compound  symmetry  functional  result
SmTeI  Pmmn  r²SCAN+rVV10  me* along a 0.64 m_e; electron effective mass along the b axis 0.77 m_e; electron effective mass along c 1.1 m_e
GaHTe  Cm  r²SCAN+rVV10  electron effective mass along the b axis 0.24 m_e; me* along a 0.31 m_e; electron effective mass along c 2.6 m_e